| formula | system | method | remark | result |
|---|---|---|---|---|
| As in place of one Ti atom 0.2 Å below the TiN(100) surface | As shifts off the site during geometry optimization | rev-vdW-DF2 | run without spin, though it may be magnetic | height h of As above the top atoms of the bare surface 1.20 Å; distance of As from the ideal lattice position 1.73 Å; distance between As and the closest N atom 1.95 Å; Bader net atomic charge Q(As) 0.61 e; largest host-lattice atomic displacement u_max 0.17 Å |
| As in place of one Si atom 5.4 Å below the Si-terminated C49-TiSi2(021) surface | axes a < c < b | rev-vdW-DF2 | the real surface would probably be partly covered by its own adatoms | height h of As above the top atoms of the bare surface -5.39 Å; distance of As from the ideal lattice position 0.06 Å; distance between As and the closest Si atom 2.47 Å; distance between As and the closest Ti atom 2.58 Å; Bader net atomic charge Q(As) -1.02 e; largest host-lattice atomic displacement u_max 0.26 Å |
| As substituting for one Rh atom at a depth of 5.2 Å in Rh(110) | - | rev-vdW-DF2 | - | height h of As above the top atoms of the bare surface -5.22 Å; distance of As from the ideal lattice position 0.01 Å; distance between As and the closest Rh atom 2.65 Å; Bader net atomic charge Q(As) 0.22 e; largest host-lattice atomic displacement u_max 0.03 Å |
| substitutional As at the Si site 0.3 Å below the Ni/Si-terminated NiSi(111) surface | unit cell with b < a < c | rev-vdW-DF2 | - | height h of As above the top atoms of the bare surface -0.03 Å; distance of As from the ideal lattice position 0.26 Å; distance between As and the closest Ni atom 2.31 Å; distance between As and the closest Si atom 2.65 Å; Bader net atomic charge Q(As) -0.13 e; largest host-lattice atomic displacement u_max 0.09 Å |
| As substituting for one Mo atom at a depth of 1.4 Å in Mo(100) | - | rev-vdW-DF2 | - | height h of As above the top atoms of the bare surface -1.18 Å; distance of As from the ideal lattice position 0.47 Å; distance between As and the closest Mo atom 2.47 Å; Bader net atomic charge Q(As) -0.67 e; largest host-lattice atomic displacement u_max 0.29 Å |
| As substituting for one Cu atom at a depth of 3.6 Å in Cu(100) | - | rev-vdW-DF2 | - | height h of As above the top atoms of the bare surface -3.53 Å; distance of As from the ideal lattice position 0.03 Å; distance between As and the closest Cu atom 2.58 Å; Bader net atomic charge Q(As) -0.24 e; largest host-lattice atomic displacement u_max 0.10 Å |
| As in place of one Si atom 1.5 Å below the Si-terminated IrSi(011) surface | axes b < a < c | rev-vdW-DF2 | - | height h of As above the top atoms of the bare surface -1.51 Å; distance of As from the ideal lattice position 0.19 Å; distance between As and the closest Ir atom 2.49 Å; distance between As and the closest Si atom 2.67 Å; Bader net atomic charge Q(As) 0.24 e; largest host-lattice atomic displacement u_max 0.27 Å |
| one arsenic atom incorporated on the silicon sublattice of ScSi at 0.4 Å below the scandium-terminated (010) face | axes c < a < b | rev-vdW-DF2 | - | height h of As above the top atoms of the bare surface 0.16 Å; distance of As from the ideal lattice position 0.56 Å; distance between As and the closest Sc atom 2.70 Å; distance between As and the closest Si atom 2.95 Å; Bader net atomic charge Q(As) -1.35 e; largest host-lattice atomic displacement u_max 0.07 Å |